First-principles data

1. β-Ga$_{2}$O$_{3}$ (010) surface without adsorbates, surface Ga atom (bonded to 4 O; 0.7 Å below the adsorbate-free surface's top heavy atom) beside reacted AsH3 (split into AsH2 (on Ga) and H (on O)), θ = 0.73 nm⁻²: r2SCAN+rVV10 (remark: the surface is metastable, as it has a lower form; other products may be lower) shortest bond length Ga-O 1.80 Å, longest bond length Ga-O 2.10 Å